| compound | symmetry | theory | remark | computed band gap [eV] |
|---|---|---|---|---|
| monoclinic CrP2O7 | P2_1/c | r2SCAN+U | - | 0.29 |
| Ag3Zn2Al2 | P-1 | DFT-r2SCAN | - | 0.00 |
| orthorhombic BaFeF4 | Cmc2_1 | DFT-HSE06 | - | 4.00 |
| CoNi2Pd | P4/mmm | DFT-r2SCAN | - | 0.00 |
| TlNiOs2O8 | P-3 | DFT-HSE06 | - | 0.00 |
| monoclinic ZrTiS4 | P2/m | DFT-HSE06 | - | 1.05 |
| rhombohedral BaPdZnAl | R3m | DFT-r2SCAN | - | 0.00 |
| monoclinic BaIn2As2 | P2/m | DFT-HSE06 | - | 0.69 |
| tetragonal Ba4Pd2Pt | I-42d | DFT-r2SCAN | - | 0.00 |
| tetragonal CoCrRuO6 | P4_2nm | r2SCAN+U | - | 0.00 |
| monoclinic C6H13O3PSe | Cc | r2SCAN+rVV10 | - | 4.52 |
| Na2N2O3·H2O | Pbcm | DFT-HSE06 | - | 4.44 |
| tetragonal KAlSiS4 | I-4 | DFT-HSE06 | - | 5.00 |
| orthorhombic Rh3Sn2Ge | Cmcm | DFT-r2SCAN | - | 0.00 |
| tetragonal Rb2K3S3 | I4/m | DFT-HSE06 | - | 2.69 |
| MgTaN2 | I41/amd | DFT-HSE06 | - | 0.00 |
| monoclinic IrBrF2 | C2/m | DFT-HSE06 | - | 2.71 |
| Sr6GeO8 | Fm-3m | DFT-HSE06 | - | 3.18 |
| Na2CeVCl8 | P2/m | DFT-HSE06 | - | 2.50 |
| monoclinic BaMnGe2S6 | C2/c | DFT-HSE06 | - | 2.33 |
| K3PdCl5 | P4/mbm | DFT-HSE06 | - | 3.16 |
| monoclinic SmTbBr3 | C2/m | DFT-HSE06 | 4f levels left out | 1.13 |
| tetragonal Ca2ScPt4Ga3 | P-4m2 | DFT-r2SCAN | - | 0.00 |
| C18H30Ni2O24Zn | C2 | DFT-HSE06 | - | 4.50 |